Simulation summary

Sr2Pd6GaSi in C2/m
functional: r2SCAN
reflectance (450 nm): 55 %
reflectance (550 nm): 49 %
reflectance (633 nm): 50 %
reflectance (650 nm): 50 %

orthorhombic Fe3Cu in Cmmm, No. 65
functional: r2SCAN
reflectance (450 nm): 50 %
reflectance (550 nm): 55 %
reflectance (633 nm): 59 %
reflectance (650 nm): 59 %

orthorhombic Mg2NiRhSb2 in Ibam, No. 72
functional: r2SCAN
reflectance (450 nm): 35 %
reflectance (550 nm): 32 %
reflectance (633 nm): 31 %
reflectance (650 nm): 31 %

orthorhombic Pd5PtGa2 in Pbam, No. 55
functional: r2SCAN
reflectance (450 nm): 62 %
reflectance (550 nm): 65 %
reflectance (633 nm): 62 %
reflectance (650 nm): 62 %

Bi3S4 in R-3m
functional: r²SCAN+rVV10
reflectance (450 nm): 50 %
reflectance (550 nm): 40 %
reflectance (633 nm): 33 %
reflectance (650 nm): 31 %

cubic CaZn2In in Fm-3m, No. 225
functional: r2SCAN
reflectance (450 nm): 59 %
reflectance (550 nm): 74 %
reflectance (633 nm): 79 %
reflectance (650 nm): 80 %

hexagonal Ca5Ga2Al3Sn in P-6m2, No. 187
functional: r2SCAN
reflectance (450 nm): 54 %
reflectance (550 nm): 57 %
reflectance (633 nm): 54 %
reflectance (650 nm): 55 %

rhombohedral SrNiCuIn in R3m, No. 160
functional: r2SCAN
reflectance (450 nm): 49 %
reflectance (550 nm): 46 %
reflectance (633 nm): 55 %
reflectance (650 nm): 55 %

tetragonal Mg5NiPd2In2 in P4/mbm, No. 127
functional: r2SCAN
reflectance (450 nm): 70 %
reflectance (550 nm): 76 %
reflectance (633 nm): 77 %
reflectance (650 nm): 76 %

Y2IrAuIn4 in Amm2
functional: r2SCAN
reflectance (450 nm): 50 %
reflectance (550 nm): 53 %
reflectance (633 nm): 56 %
reflectance (650 nm): 56 %

tetragonal HfPtAg in P4/nmm, No. 129
functional: r2SCAN
reflectance (450 nm): 49 %
reflectance (550 nm): 45 %
reflectance (633 nm): 41 %
reflectance (650 nm): 40 %

monoclinic Mo2Rh3Ir3 in Pm, No. 6
functional: r2SCAN
reflectance (450 nm): 67 %
reflectance (550 nm): 65 %
reflectance (633 nm): 64 %
reflectance (650 nm): 63 %

tetragonal Cu4Zn4Ga in I4/mmm, No. 139
functional: r2SCAN
reflectance (450 nm): 67 %
reflectance (550 nm): 70 %
reflectance (633 nm): 75 %
reflectance (650 nm): 75 %

orthorhombic Sr2IrZn in Amm2, No. 38
functional: r2SCAN
reflectance (450 nm): 45 %
reflectance (550 nm): 47 %
reflectance (633 nm): 50 %
reflectance (650 nm): 50 %

Ca2Pd3ZnSi4 in P-4m2
functional: r2SCAN
reflectance (450 nm): 45 %
reflectance (550 nm): 59 %
reflectance (633 nm): 65 %
reflectance (650 nm): 67 %

tetragonal Ca2RhGa12 in P4/mmm, No. 123
functional: r2SCAN
reflectance (450 nm): 63 %
reflectance (550 nm): 61 %
reflectance (633 nm): 57 %
reflectance (650 nm): 56 %

monoclinic WRh2Pt4 in C2/m, No. 12
functional: r2SCAN
reflectance (450 nm): 70 %
reflectance (550 nm): 70 %
reflectance (633 nm): 69 %
reflectance (650 nm): 69 %

cubic Ca12Zn6Al in Im-3, No. 204
functional: r2SCAN
reflectance (450 nm): 57 %
reflectance (550 nm): 66 %
reflectance (633 nm): 74 %
reflectance (650 nm): 74 %

monoclinic Mg2Pd5 in C2/c, No. 15
functional: r2SCAN
reflectance (450 nm): 56 %
reflectance (550 nm): 60 %
reflectance (633 nm): 62 %
reflectance (650 nm): 62 %

orthorhombic Y4Cu3Au in Pmm2, No. 25
functional: r2SCAN
reflectance (450 nm): 45 %
reflectance (550 nm): 58 %
reflectance (633 nm): 64 %
reflectance (650 nm): 65 %

hexagonal Sc3Pd2Zn3 in P-62m, No. 189
functional: r2SCAN
reflectance (450 nm): 52 %
reflectance (550 nm): 58 %
reflectance (633 nm): 58 %
reflectance (650 nm): 60 %

cubic NiGa4 in Im-3m, No. 229
functional: r2SCAN
reflectance (450 nm): 59 %
reflectance (550 nm): 78 %
reflectance (633 nm): 70 %
reflectance (650 nm): 70 %

tetragonal MgAg6Au in P4/mmm, No. 123
functional: r2SCAN
reflectance (450 nm): 67 %
reflectance (550 nm): 90 %
reflectance (633 nm): 93 %
reflectance (650 nm): 93 %

Sc6IrAg5 in Cmmm
functional: r2SCAN
reflectance (450 nm): 33 %
reflectance (550 nm): 38 %
reflectance (633 nm): 50 %
reflectance (650 nm): 52 %

monoclinic Sc2Ti2C3 in C2/m, No. 12
functional: r2SCAN
reflectance (450 nm): 37 %
reflectance (550 nm): 39 %
reflectance (633 nm): 41 %
reflectance (650 nm): 42 %

LaCuZn2Al in Imm2
functional: r2SCAN
reflectance (450 nm): 58 %
reflectance (550 nm): 54 %
reflectance (633 nm): 51 %
reflectance (650 nm): 51 %

trigonal CaLa2Te3 in P-3m1, No. 164
functional: r²SCAN+rVV10
reflectance (450 nm): 17 %
reflectance (550 nm): 15 %
reflectance (633 nm): 19 %
reflectance (650 nm): 19 %

orthorhombic CaYPt in Pnma, No. 62
functional: r2SCAN
reflectance (450 nm): 36 %
reflectance (550 nm): 51 %
reflectance (633 nm): 57 %
reflectance (650 nm): 58 %

tetragonal Ti2Ru3Al in P4/mmm, No. 123
functional: r2SCAN
reflectance (450 nm): 59 %
reflectance (550 nm): 55 %
reflectance (633 nm): 52 %
reflectance (650 nm): 52 %

tetragonal Sc3RuZn2 in P4/mmm, No. 123
functional: r2SCAN
reflectance (450 nm): 45 %
reflectance (550 nm): 48 %
reflectance (633 nm): 49 %
reflectance (650 nm): 49 %

tetragonal MoCr2Ni9 in P4/mmm, No. 123
functional: r2SCAN
reflectance (450 nm): 67 %
reflectance (550 nm): 66 %
reflectance (633 nm): 65 %
reflectance (650 nm): 65 %

orthorhombic Sr3In2Sn2 in Immm, No. 71
functional: r2SCAN
reflectance (450 nm): 50 %
reflectance (550 nm): 48 %
reflectance (633 nm): 42 %
reflectance (650 nm): 42 %